First-principles data

TiSnS<sub>4</sub> in P3m1, -2.25% uniaxial strain along [11-20] by PBE+D3(BJ) => computed band gap 0.23 eV